DFT results

With DFT-PBEsol, we obtain for Co$_{2}$Pd (#164) (under -1% of biaxial strain in the (0001) plane ({111} on the underlying cubic axes)) a lattice parameter along the a axis of 2.562 Å and a c-axis lattice parameter of 6.245 Å.

With DFT-r2SCAN, we obtain for Ti-site vanadium (site 1 of 2) in Ti$_{2}$Si$_{3}$C$_{5}$ (#156) (1 in 6) a lattice parameter along the a axis of 3.160 Å, a c-axis lattice parameter of 13.09 Å, an average distance from the impurity site to the 4 nearest atoms of 1.920 Å and an atomic volume change ΔΩ/Ω$_{0}$ of -0.942 %.

With DFT-PBEsol, we obtain for Au$_{2}$AgSn (#63) a lattice parameter along the a axis of 5.895 Å, a cell parameter along the b axis of 10.25 Å, a c-axis lattice parameter of 4.928 Å, a ρ$_{calc}$ of 13.84 g/cm^3, an average distance from each atom to its closest neighbor of 2.865 Å and a minimum distance between any two atoms of 2.856 Å.

With DFT-PBEsol, we obtain for Si-site P (P$_\text{Si}$) (next to 2 Ge and 2 Si) in Ge$_{5}$Si$_{7}$ (#146) (14.3% P) a lattice parameter along the a axis of 6.767 Å, a c-axis lattice parameter of 19.07 Å, an average distance from the impurity site to the 4 nearest atoms of 2.375 Å and an atomic volume change ΔΩ/Ω$_{0}$ of -0.625 %.

Calculations on RuPt (#31) with DFT-r2SCAN yield a lattice parameter along the a axis of 2.738 Å, a cell parameter along the b axis of 8.932 Å, a c-axis lattice parameter of 4.738 Å, a ρ$_{calc}$ of 16.98 g/cm^3, an average distance from each atom to its closest neighbor of 2.651 Å and a minimum distance between any two atoms of 2.610 Å.

Calculations on PdCu$_{7}$ (#47) with DFT (LDA) yield a lattice parameter along the a axis of 2.594 Å, a cell parameter along the b axis of 5.109 Å and a c-axis lattice parameter of 6.895 Å.

Calculations on Sn2S2SeTe (P3m1) with PBE+D3(BJ) yield a lattice parameter along the a axis of 3.805 Å and a c-axis lattice parameter of 11.96 Å.

With DFT-PBE, we obtain for Sn-site Al (Al$_\text{Sn}$) in SnSiGe$_{2}$ (#160) (under +3% of biaxial strain in the (0001) plane ({111} on the underlying cubic axes), 1 in 7) a lattice parameter along the a axis of 4.298 Å, a c-axis lattice parameter of 20.19 Å, an average distance from the impurity site to the 4 nearest atoms of 2.522 Å and an atomic volume change ΔΩ/Ω$_{0}$ of -0.623 %.

Calculations on Cd$_{2}$HgZnSe$_{4}$ (#156) with DFT-PBE yield a lattice parameter along the a axis of 4.307 Å and a c-axis lattice parameter of 14.19 Å.

With DFT-PBEsol, we obtain for Fe substituting for Ni in IrCo2NiAl4 (P4/mmm) (1 in 4) a lattice parameter along the a axis of 2.892 Å, a c-axis lattice parameter of 11.41 Å, an average distance from the impurity site to the 14 nearest atoms of 2.634 Å and an atomic volume change ΔΩ/Ω$_{0}$ of -0.308 %.

With DFT-PBEsol, we obtain for Co$_{2}$HfSi$_{2}$ (#139) a lattice parameter along the a axis of 3.689 Å, a c-axis lattice parameter of 9.523 Å, a ρ$_{calc}$ of 9.035 g/cm^3, an average distance from each atom to its closest neighbor of 2.342 Å and a minimum distance between any two atoms of 2.214 Å.

Calculations on wurtzite InN with DFT-PBEsol yield a lattice parameter along the a axis of 3.531 Å, a c-axis lattice parameter of 5.703 Å, a ρ$_{calc}$ of 6.948 g/cm^3, an average distance from each atom to its closest neighbor of 2.152 Å and a mean nearest-neighbour (NN) distance of indium for a coordination number of 4 of 2.155 Å. In the lab, it shows a = 3.545, c = 5.703 Å (wurtzite) and a density of 6.916 g/cm³ (wurtzite, X-ray density).

With DFT-PBE, we obtain for Ge$_{3}$Si$_{2}$C$_{3}$ (#156) a lattice parameter along the a axis of 3.297 Å, a c-axis lattice parameter of 11.78 Å, a ρ$_{calc}$ of 4.643 g/cm^3, an average distance from each atom to its closest neighbor of 1.962 Å and a minimum distance between any two atoms of 1.595 Å.

With DFT-PBEsol, we obtain for In2GaAl2P5 (Cm) a lattice parameter along the a axis of 6.881 Å, a cell parameter along the b axis of 3.984 Å, a c-axis lattice parameter of 16.41 Å, a ρ$_{calc}$ of 3.787 g/cm^3, an average distance from each atom to its closest neighbor of 2.393 Å and a mean nearest-neighbour (NN) distance of gallium for a coordination number of 4 of 2.394 Å.

With DFT-PBEsol, we obtain for MgSiO$_{3}$ (#12) a lattice parameter along the a axis of 12.53 Å, a cell parameter along the b axis of 2.902 Å, a c-axis lattice parameter of 5.607 Å, a ρ$_{calc}$ of 3.325 g/cm^3, an average distance from each atom to its closest neighbor of 1.704 Å and a ∠(a, c) of the conventional cell of 100.3 deg. In experiments on MgSiO3 (enstatite, Pbca), the density is 3190 kg/m³.

Calculations on ordered WS<sub>0.5</sub>Se<sub>0.5</sub>Te (P3m1, #156) with r2SCAN+rVV10 yield a lattice parameter along the a axis of 3.386 Å and a c-axis lattice parameter of 13.56 Å.